Compound	Symmetry	Case	Functional	Remark	Result
BiSiTe3	R-3, #148	free carriers (electrons)	r2SCAN + SOC	The undoped crystal's own electrons and holes change the coefficient by 10 μV/K or more up to 10¹⁸ per cm³ at 600 K and up to 10¹⁹ at 900 K, and the second set's often at heavier doping and lower temperature too. Those values hang on the gap, and on giving electrons and holes the same relaxation time. r2SCAN usually makes a gap too narrow. HSE06 gives these bands a gap of 0.39 eV	highest power factor over relaxation time (with a coefficient of at least 100 microvolt per K, 300 K) 2.4 ×10¹⁰ W/(m K² s); highest power factor over relaxation time (with a coefficient of at least 100 microvolt per K, 600 K) 12 ×10¹⁰ W/(m K² s)
Ga4VO8	C2/m, #12	-	r2SCAN+U	-	energy above hull 0.0 meV/atom; density 5.31 g/cm³